Calculated properties

Crystal	Symmetry	Case	Theory	Ionization potential [eV]
SnSi26C27	F-43m	(110) surface	DFT (r2SCAN)	5.61